Compound & Space group & Case & Method & Result \\
\hline
TiSSe & - & 2D sheet, +1% uniaxial strain in its plane, at right angles to a shortest lattice vector & SevenNet-l3i5 (machine-learned potential) & E$_{strained}$ − E$_{unstrained}$ 0.604 meV atom⁻¹; uniaxial membrane stress (negative in compression) 0.553 N/m \\
LiNbO3-type ZnTiO3 & R3c & +3.6% uniaxial strain along [0001] & DFT-r2SCAN & E$_{strained}$ − E$_{unstrained}$ 8.108 meV atom⁻¹; tension-positive uniaxial stress 7.324 GPa \\
ordered As$_2$S$_{1.5}$Te$_{1.5}$ & - & 2D sheet, +1.5% biaxial strain in its plane & DFT-PBEsol & E$_{strained}$ − E$_{unstrained}$ 2.291 meV atom⁻¹; mean in-plane stress (σ$_{xx}$ + σ$_{yy}$)/2 (negative in compression) 0.975 N/m \\
TbPtC$_2$ & Amm2 & +2% uniaxial strain along [100] & PET-OMat-S (machine-learned potential) & E$_{strained}$ − E$_{unstrained}$ 2.617 meV atom⁻¹; tension-positive uniaxial stress 2.948 GPa \\